At the PBE0-D3(BJ)/SMD//B3LYP-D4 level, aqueous-phase oxidation of the Si-Si bond of SiF₃-Si(GeH₃)₃ (SiGe cluster model) by HO₂⁻ (3 further explicit waters, etchant at 1 mol/L, multistep oxidation) (remark: this method missed its lab check) shows a Gibbs free energy of association of the separated reactants into the reactant complex at 25 °C of 23.9 kJ mol⁻¹, a free energy of the adduct intermediate relative to the isolated reactants at 25 °C of -48.7 kJ mol⁻¹, a ΔG(25 °C) for separated reactants → TS2 (Si–Si and O–O cleavage with Si–O formation and H transfer) of -26.9 kJ mol⁻¹ and a relative free energy of the product complex (PC) at 25 °C, with the sum of the isolated reactants set to zero of -545.9 kJ mol⁻¹.
At the LC-ωPBE-D3(BJ)/SMD//B3LYP-D4 level, the aqueous reaction of water with the WO₃ model cluster WO₂(OH)-OWO₂OH that breaks the W–O bond (no further explicit waters, etchant at 1 mol/L, hydrolysis) (remark: this method missed its lab check; includes the metal's uptake of water; the metal may hold too few waters; forms with a further bridge, which can be much lower, were left out) shows a Gibbs free energy of association of the separated reactants into the reactant complex at 25 °C of 1.5 kJ mol⁻¹, a Gibbs free energy of activation for W–O bond cleavage at 25 °C relative to the separated reactants of 27.8 kJ mol⁻¹ and a relative free energy of the product complex (PC) at 25 °C, with the sum of the isolated reactants set to zero of 24.7 kJ mol⁻¹.